{"compound": "α-cristobalite SiO2(101) with 4.9 single silanols per nm²", "system": "band of the symmetric Hf-O stretch of O bonded to C and Hf (one mode per cell) at the reacting site after the step O-Hf(OMe)3* → O-HfH(OMe)2* + H2C=O (earlier: Hf(OMe)4 monomer binds at O-H and loses OMe as MeOH), 1.6 nm² cell", "method": "PBEsol", "remark": "not checked against measurements; another conformer than in r2SCAN+rVV10; the product may have lower forms; less sure, as it couples to atoms that were held; rough, from few k-points", "infrared intensity (per cell, summed over both in-plane directions) [km/mol]": 28}